DFT results

the reaction Rh(acac)(CO)2* → Rh(CO)2* + acac* on Al/Rh-terminated RhAl(110), acac: acetylacetonate by optB88-vdW//rev-vdW-DF2 (remark: this method puts whole depositions too far uphill) → reaction energy E_rxn, non-interacting separate adsorbates -0.74 eV
the reaction CH2OH* → HCHO* + H* on Mo(321) by optB88-vdW//rev-vdW-DF2 (remark: not checked against measurements) → reaction energy E_rxn, non-interacting separate adsorbates -1.24 eV
bond scission of adsorbed SiIN(CH3)2 that gives N(CH3)2* and SiI* on Si-terminated MoSi2(112) with the tetragonal crystal structure by r2SCAN+rVV10//rev-vdW-DF2 (remark: not checked against measurements; the surface itself rearranges) → reaction energy E_rxn, non-interacting separate adsorbates 0.02 eV
Ti(NH2)F3* fragmentation step giving TiF3* + NH2* on a TiN(100) slab with an N/Ti mixed termination by r2SCAN+rVV10//rev-vdW-DF2 (remark: this method puts whole depositions too far uphill) → reaction energy E_rxn, non-interacting separate adsorbates 1.93 eV